DFT results

compound & symmetry & system & expt. & theory & remark & result \\
\hline
In$_2$Al$_3$P$_4$As & R3m & - & - & MACE-MPA-0 (machine-learned potential) & - & volume per atom 23.4 Å^3/atom \\
cubic perovskite caesium cadmium fluoride & Pm$\bar{3}$m & - & - & PBE+D4 & without LO-TO splitting & highest phonon wavenumber at q = 0 (without LO–TO splitting) 358 cm^-1 \\
Re$_3$Pd$_5$ & Pmm2 & - & - & LDA & - & volume per atom 14.1 Å^3/atom \\
Nb6PtPd & P4/mmm & - & - & PBE & - & density of states within about 0.2 eV of the Fermi energy 1.036 states/eV per atom \\
CdZnSi$_2$O$_6$ & R3 & - & - & RPBE+D3 & doubtful & harmonic mean of the directional hole effective masses 2.314 m_e \\
LiCaF$_3$ & Pm$\bar{3}$m & - & - & r²SCAN & - & E$_{form}$ -3.66 eV/atom \\
Ba$_6$GeN$_2$Te & P$\bar{6}$m2 & - & - & HSE06@PBE & doubtful: the step to a band edge, which was taken from another method's bands, may not hold here & theoretical minimum direct band gap 0.705 eV \\
γ-germanium(IV) nitride & - & - & - & GLLB-SC & doubtful & harmonic mean of the directional hole effective masses 0.921 m_e \\
K$_2$MgNiF$_6$ & P4/mmm & - & - & PBE+U & - & volume per atom 13.3 Å^3/atom \\
MnZnS$_2$ & P$\bar{3}$m1 & constrained to the MnZnSe$_2$ lattice & - & r²SCAN & - & largest local magnetic moment (spin contribution) 4.456 μ_B \\
RuPd$_2$NiGe$_4$ & Pm & - & - & MACE-MPA-0 (machine-learned potential) & - & volume per atom 15.5 Å^3/atom \\
Ca$_2$PI & R$\bar{3}$m & [11$\bar{2}$0] axis strained by +2.4%, remaining dimensions unchanged & - & PBE & - & theoretical minimum direct band gap 1.957 eV \\
FePd & R-3m & - & - & PBE & - & lattice parameter along the a axis 2.716 angstrom; c 13.07 angstrom; D$_{calc}$ 9.684 g/cm^3; mean distance to the closest neighbouring atom 2.684 angstrom \\
In$_2$BiBr & P$\bar{6}$m2 & - & - & LDA & doubtful & density of states within about 0.2 eV of the Fermi energy 0.102 states/eV per atom \\
GeSi$_5$N$_8$ & Pm & - & - & GLLB-SC & - & theoretical energy band gap 6.32 eV \\
antimony(III) sulfide & - & free-standing 2D crystal, both in-plane lattice constants changed by +1% & - & PW91 & - & electron affinity χ 4.86 eV \\
Pb & Im-3m & - & - & r²SCAN & doubtful: the cell is unstable against strain in DFT & stiffness matrix element C11 29.79 GPa; stiffness matrix element C12 53.32 GPa; stiffness matrix element C44 17.92 GPa \\
WMo$_3$N$_4$ & P$\bar{3}$m1 & - & - & LDA & - & lattice parameter along the a axis 2.822 angstrom; c 11.30 angstrom; D$_{calc}$ 11.25 g/cm^3; mean distance to the closest neighbouring atom 2.142 angstrom \\
zinc metasilicate & R32 & - & ZnSiO3 (ilmenite): bulk modulus 216 GPa (K' assumed 4, static compression XRD) & SevenNet-l3i5 (machine-learned potential) & - & bulk modulus K 202 GPa \\
V$_2$Se$_8$I & I422 & uniaxial strain ε = -0.75% along [110] & - & PBE & - & lattice parameter along the a axis 9.751 angstrom; c 12.54 angstrom; D$_{calc}$ 4.792 g/cm^3; mean distance to the closest neighbouring atom 2.483 angstrom; minimum first-shell distance around Se 2.361 angstrom; longest center-to-vertex distance in the Se coordination polyhedron 2.639 angstrom \\
Pt$_3$Zn$_3$Ga$_2$ & Pmm2 & - & - & SevenNet-l3i5 (machine-learned potential) & - & lowest optical-branch frequency at the BZ center (negative for an imaginary mode) 38.16 cm^-1 \\
pyrite-type magnesium ditelluride & - & +1.5% biaxial strain parallel to (111), zero out-of-plane strain & - & LDA & - & theoretical minimum direct band gap 0.989 eV \\
barium fluorohydride & F$\bar{4}$3m & - & - & LDA & without LO-TO splitting & highest phonon wavenumber at q = 0 (without LO–TO splitting) 781 cm^-1 \\
Li$_2$NbBiO$_6$ & R$\bar{3}$ & +2.4% biaxial strain parallel to (0001), zero out-of-plane strain & - & HSE06@PBE & - & theoretical energy band gap 2.69 eV \\